{"formula": "PtAgRh3", "sg": "#160", "xc": "PBEsol", "density of states within about 0.2 eV of the Fermi energy [states/eV per atom]": 1.530}
{"formula": "AuIn4", "sg": "Ccce", "case": "+1% biaxial strain in the (010) plane", "xc": "LDA", "density of states within about 0.2 eV of the Fermi energy [states/eV per atom]": 0.394}
{"formula": "TiTaSiGe", "sg": "#47", "case": "+2% [100] uniaxial strain", "xc": "PBE", "density of states within about 0.2 eV of the Fermi energy [states/eV per atom]": 0.497, "total energy per atom referenced to zero strain [meV/atom]": 2.884, "tension-positive uniaxial stress [GPa]": 2.899}
{"formula": "Si2GeSn", "sg": "#187", "case": "(0001) biaxial strain, ε = +1.2%", "xc": "optB88-vdW", "density of states within about 0.2 eV of the Fermi energy [states/eV per atom]": 0.119}
{"formula": "CoAgAl2", "sg": "#123", "case": "(001) biaxial strain, ε = -2%", "xc": "PBE", "density of states within about 0.2 eV of the Fermi energy [states/eV per atom]": 0.367, "degree of spin polarisation around EF [%]": 19.83, "highest spin magnetic moment among all atomic sites [μB]": 0.449}
{"formula": "L12 Fe3Ni", "sg": "Pm-3m", "xc": "PBEsol", "density of states within about 0.2 eV of the Fermi energy [states/eV per atom]": 1.430, "degree of spin polarisation around EF [%]": 19.28, "highest spin magnetic moment among all atomic sites [μB]": 1.779}
{"formula": "elemental ruthenium", "sg": "#225", "experiment": "Ru (P63/mmc): Young's modulus = 413.7 GPa (annealed); Ru (hcp, P63/mmc): shear modulus = 173 GPa (298 K, annealed)", "xc": "PBE", "density of states within about 0.2 eV of the Fermi energy [states/eV per atom]": 1.112, "average Fermi velocity [10⁵ m/s]": 6.658, "GH [GPa]": 187.6, "Hill-averaged Young's modulus [GPa]": 468.1, "elastic constant C11 [GPa]": 473.9, "elastic constant C12 [GPa]": 227.1}
{"formula": "orthorhombic nickel monogermanide", "sg": "#62", "xc": "LDA (VWN)", "density of states within about 0.2 eV of the Fermi energy [states/eV per atom]": 0.277}
{"formula": "Mg2SbTe2", "sg": "P63/mmc", "xc": "optB88-vdW", "remark": "doubtful", "density of states within about 0.2 eV of the Fermi energy [states/eV per atom]": 0.845}
{"formula": "PtPdGeSi", "sg": "#6", "case": "-3% [100] uniaxial strain", "xc": "PBE", "density of states within about 0.2 eV of the Fermi energy [states/eV per atom]": 0.251}
{"formula": "Sr2Au2SiGe", "sg": "#25", "case": "lattice fixed to that of Sr2Cu2SiGe", "xc": "PBEsol", "density of states within about 0.2 eV of the Fermi energy [states/eV per atom]": 0.477}
{"formula": "Ti5Al2C3 MAX phase", "case": "ε_biax = -3% in the (0001) plane, all other strains zero", "xc": "LDA", "density of states within about 0.2 eV of the Fermi energy [states/eV per atom]": 0.356}